- subsurface interstitial F under the Si-terminated C54-TiSi2(111) surface, axes a < b < c, the most weakly bound atom of an adsorbed layer of 4.4 F atoms/nm² (3 per cell), with the others left on the surface, most stable site 2.15 to 4.3 Å deep: rev-vdW-DF2 (remark: the clean surface is partly reconstructed) largest displacement of a host atom (in the cell, from all its F atoms together) 0.54 Å, strain energy of the host lattice (in the cell, from all its F atoms together) 1.98 eV
- amorphous indium-zinc oxide (1:1 In:Zn), Zn atom (bonded to 4 O; 2.89 Å from the defect) at an O vacancy holding one H (charge -1; as H on metal; the missing O was bonded to 1 In and 3 Zn; nearest metals Zn at 1.8 Å, Zn at 2.1 Å, In at 2.2 Å, Zn at 2.4 Å and Zn at 3.3 Å): HSE06 on r2SCAN geometries (remark: such values missed their lab check; a learned potential made the glass; it may ionize in a larger cell; metals trap two of the electrons, and in HSE06 such forms are almost never as stable as charge +1) quadrupole coupling C_Q of ⁶⁷Zn 26.5 MHz
- gas-phase reaction TiBr4 + HF → TiFBr3 + HBr: transition-state theory on CCSD(T)//PBE0-D3(BJ) (remark: not checked against measurements; the barrier from the reactants' complex may be much higher) log10 of the rate per molecule in s⁻¹ under 100 Pa of the co-reactant (200 °C) -1.4, log10 of the rate per molecule in s⁻¹ under 100 Pa of the co-reactant (300 °C) -0.5, log10 of the rate per molecule in s⁻¹ under 100 Pa of the co-reactant (400 °C) 0.1
- the asymmetric 90° grain boundary (1 0 0)/(0 1 0) in δ-Ni2Si: PBEsol + Landauer transport (remark: the same calculation in r2SCAN missed its lab check on pure metals' clean boundaries; a form of nearly equal energy has another resistance; may not be converged) specific resistance 2.28 fΩ m², mean electron reflection probability (incident from the (1 0 0) grain) 61.1 %, mean electron reflection probability (incident from the (0 1 0) grain) 59.6 %, Landauer conductance per area 0.2643 ×10¹⁵ S/m²
- tetragonal (P4mm) phase of bulk PbTiO₃, at -1% biaxial strain in its (001) plane: HSE06 on r2SCAN+rVV10 geometries (remark: not checked against measurements) calculated band gap 3.0 eV
- tetragonal Hf₀.₅Zr₀.₅O₂ (P42/nmc), epitaxially strained to the (111) plane of the polar phase at -3% biaxial strain, in its own lowest-energy orientation, single Hf₁₆Zr₁₆O₆₄ SQS: r2SCAN+rVV10 (remark: not checked against measurements; the tetragonal cell is distorted, and is tetragonal only on average) shortest edge of the pseudocubic cell 5.121 Å, middle edge of the pseudocubic cell 5.139 Å, longest edge of the pseudocubic cell 5.355 Å
- vapor-phase conversion of Rh(CH₂CHCH₂)₃ to Rh(CH₃N(CH₃)NH)(CH₂CHCH₂)₂ by protonolysis with (CH₃)₂NNH₂ (byproduct CH₃CHCH₂): ωB97X-D3(BJ) Rh-N distance (new bond in the first product) 2.05 Å, Rh-N Mayer bond order (new bond in the first product) 1.10, Hirshfeld charge on the Rh in the first product 0.38 e, H-C distance (new bond in the second product) 1.10 Å, H-C Mayer bond order (new bond in the second product) 0.96
- α-cristobalite SiO2(101) with 4.9 single silanols per nm², C atom (bonded to H, O and 2 C) of intact adsorbed AlMe2(OiPr), coverage 0.61 per nm²: r2SCAN on r2SCAN+rVV10 geometries Bader charge of C (ground state) 0.52 e, Bader charge of C (with the core hole, counting its charge) -0.58 e, adsorbate's gain of Bader electrons with the core hole (which overstates the charge transfer) 0.07
- non-crystalline HfO₂ on top of a single WSe₂ monolayer, model's 31 O atoms bonded to four Hf in the amorphous HfO2 in a stack: PBEsol on HSE06+D3(BJ) geometries (remark: atoms' shifts narrowly missed their lab check; one small model of the interface) mean initial-state O 1s binding-energy shift (relative to the mean line inside the amorphous HfO2) 0.06 eV, lowest initial-state O 1s binding-energy shift (relative to the mean line inside the amorphous HfO2) -0.65 eV, highest initial-state O 1s binding-energy shift (relative to the mean line inside the amorphous HfO2) 0.61 eV
- the reaction CH2CH* + O* → CH2C* + OH* on Ru(10-15): rev-vdW-DF2 (remark: not checked against measurements) reaction energy (each species adsorbed separately) -0.25 eV
- anatase TiO2 with 2 Si for Ti in 8 formula units, one quasi-random cell, stress-free: r2SCAN+rVV10 (remark: this method missed its lab check; these methods wrongly put other TiO2 phases below rutile) energy relative to the rutile phase 20.4 meV per formula unit
- SiH2I2 adsorbed on hydroxylated wurtzite ZnO(10-10), with 3.0 terminal OH, 3.0 bridging OH and 3.0 H2O per nm², coverage 0.75 per nm², reacted: split into SiOH3I (with OH from the surface, unbound) and I (on Zn), 1 I-Si bond opened: rev-vdW-DF2//r2SCAN+rVV10 (remark: not checked against measurements; other products may be lower) reactive adsorption energy from the gas (negative if exothermic) -1.80 eV
- interstitial hydrogen in low-density amorphous InGaZnO₄ (5.24 g/cm³): r2SCAN (remark: a learned potential made the glass; not checked against measurements; the RPA puts such levels lower in energy) standard deviation over sites of the transition level (+1/-1, counting only the hydride at -1) 0.18 eV
- AlN (P6₃mc, #186), Ge substituting for Al at the I2 intrinsic stacking fault on (0001), in the q = +1 charge state: PBEsol on r2SCAN geometries (remark: not checked against measurements) segregation energy (on the site nearest the fault plane, negative if bound, from the side of the polar fault on which the guest's energy is lower) 0.234 eV, segregation energy (on the lowest site near the fault, negative if bound, from the side of the polar fault on which the guest's energy is lower) 0.010 eV
- Al₃Sc (Pm-3m, #221), self-supporting film (orientation (110), thickness 1.3 nm), 9 atomic layers, symmetric Al termination: r2SCAN (remark: not checked against measurements) excess energy over the bulk crystal (0 K, surplus atoms referred to Al metal) 0.221 eV/atom, excess energy per nominal surface area (0 K, surplus atoms referred to Al metal) 1.35 J/m²
- fcc rhodium (111) junction containing 7.1 carbon atoms per square nanometre at the interface, listed from the bottom up, close-packed rows parallel, the two leads twinned: r2SCAN (remark: this method missed its lab check; an idealized interface; it has moments that may be an artifact) work of separation (at the weakest cut) 3.78 J/m²
- 4H-CSi (P6₃mc, #186), complex of a silicon antisite on the carbon site and a carbon antisite on the silicon site, 4H polytype, charge 0, Cs symmetry, local vibrational mode: the 3rd highest of 4, in a phonon gap: PBEsol at r2SCAN's lattice (remark: its lab check passed, but had no case like this) harmonic wavenumber 717 cm-1
- bilayer of PtSSe (S-Pt-Se from the bottom) on H-MoTe2 in AbA BcA stacking, sites labeled bottom to top, uppercase for anions and lowercase for cations, strained to the same lattice parameter: HSE06-D3(BJ) on r2SCAN+rVV10 geometries (remark: not checked against measurements) electrostatic potential step (vacuum above minus below) 401.3 mV
- a 3-layer stack of WS2 in AbA BcB AbA stacking, sites lettered from the bottom, anions in capitals, in an applied vertical field D/ε0, positive upward, atoms held fixed, steps are vacuum above minus below, without the applied field's own drop: HSE06 on r2SCAN+rVV10 geometries (remark: not checked against measurements) electrostatic potential step at -2 V/nm -3024.5 mV, electrostatic potential step at 0 V/nm 0.0 mV, electrostatic potential step at 2 V/nm 3024.5 mV
- gaseous Re(NH2), name: amidorhenium: ωB97M-V//ωB97X-D3(BJ) change in the cation's energy on relaxing from the neutral's geometry -0.04 eV
- gas-phase ion-pair formation e⁻ + Nb(NtBu)(NEt2)2 → Nb(NtBu)(NEt2)⁻ + NEt2⁺ (rearranged) + e⁻: ωB97M-V//ωB97X-D3(BJ) (remark: not checked against measurements; a ground state's spin is unsure; spin-contaminated) thermochemical threshold energy at 0 K 8.24 eV
- Al₂Ca (Fd-3m, #227), aluminum self-interstitial: PBEsol + transition-state theory with r2SCAN vibrations (remark: the same calculation in r2SCAN missed its lab check on diffusion in compounds) log10 of the defect's own diffusion coefficient in cm²/s at 300 °C -4.3
- CaSi₂ (R-3m, #166), silicon-site vacancy, Wyckoff 6c site of Si, shortest interatomic distance 2.43 Å (to Si): r2SCAN relaxation volume (192-site supercell) 3.7 Å³, distance from the vacant site to the nearest Si atom 2.48 Å
- nitrogen vacancy near the SiO₂/GaN(1-100) interface, 1.7 Å into the GaN from interface 1, total charge +2, reaction: H in the N vacancy → the vacancy + H on a nearby anion: r2SCAN (remark: one path at one site in one model; may include a change elsewhere in the stack; only H's modes are counted; not checked against measurements) zero-point correction to the forward barrier (with hydrogen) -0.056 eV, zero-point correction to the forward barrier (with deuterium) -0.039 eV, zero-point correction to the reverse barrier (with hydrogen) -0.178 eV, zero-point correction to the reverse barrier (with deuterium) -0.126 eV, zero-point correction to the reaction energy (with hydrogen) 0.123 eV, zero-point correction to the reaction energy (with deuterium) 0.087 eV